Formula	Case	Theory	Remark	Result
bare Re(0001)	ordered monolayer of the carboxylic acid C5H10O2 (R-COOH → RCOO* + ½ H2, R = butyl), 3.81 molecules per nm², 1 per cell	rev-vdW-DF2	-	tail gauche bond count 0 per cell; average number of bonds formed with the substrate 2 per molecule; mean bond length between adsorbate O and surface Re 2.14 Å
bare (110)-oriented NiAl surface	ordered monolayer of the thiol C11H25NS (R-SH → RS* + ½ H2, R = 11-aminoundecyl), Γ = 4.33 molecules nm⁻², 1/cell	rev-vdW-DF2	-	tail gauche bond count 0 per cell; average number of bonds formed with the substrate 3 per molecule; mean bond length between adsorbate S and surface Ni 2.27 Å; bond distance between the adsorbate S and the surface Al 2.65 Å
clean rutile TiO₂(110) slab	ordered monolayer of the phosphonic acid C11H26NO3P (R-PO(OH)2 → RPO3H* + H*, R = 11-aminoundecyl, H* on a surface anion), Γ = 2.61 molecules nm⁻², 1/cell	rev-vdW-DF2	sensitive to the slab's thickness	tail gauche bond count 0 per cell; average number of bonds formed with the substrate 2 per molecule; mean bond length between adsorbate O and surface Ti 2.04 Å
unpassivated tetragonal W₂N(001) slab with the β-Mo₂N structure	ordered monolayer of the amine C18H39N (R-NH2 → RNH2*, R = octadecyl), Γ = 5.46 molecules nm⁻², 1/cell	rev-vdW-DF2	-	tail gauche bond count 0 per cell; average number of bonds formed with the substrate 1 per molecule; bond distance between the adsorbate N and the surface W 2.26 Å
unmodified tungsten (110)	ordered monolayer of the phosphonic acid C18H39O3P (R-PO(OH)2 → RPO3H* + ½ H2, R = octadecyl), Γ = 4.04 molecules nm⁻², 2/cell	rev-vdW-DF2	-	tail gauche bond count 0 per cell; average number of bonds formed with the substrate 2.5 per molecule; mean bond length between adsorbate O and surface W 2.23 Å
unmodified rhodium (111)	ordered monolayer of the alkyne C12H5F17 (R-C≡CH → RCC* + ½ H2, R = 1H,1H,2H,2H-perfluorodecyl), Γ = 2.68 molecules nm⁻², 1/cell	rev-vdW-DF2	-	tail gauche bond count 0 per cell; average number of bonds formed with the substrate 6 per molecule; mean bond length between adsorbate C and surface Rh 2.17 Å
unmodified nickel (111)	ordered monolayer of the amine C10H6F17N (R-NH2 → RNH2*, R = 1H,1H,2H,2H-perfluorodecyl), Γ = 2.75 molecules nm⁻², 1/cell	rev-vdW-DF2	-	tail gauche bond count 0 per cell; average number of bonds formed with the substrate 1 per molecule; bond distance between the adsorbate N and the surface Ni 2.02 Å
unmodified aluminum (111)	ordered monolayer of the alcohol C18H38O (R-OH → RO* + ½ H2, R = octadecyl), Γ = 4.84 molecules nm⁻², 1/cell	rev-vdW-DF2	-	tail gauche bond count 0 per cell; average number of bonds formed with the substrate 2 per molecule; mean bond length between adsorbate O and surface Al 1.95 Å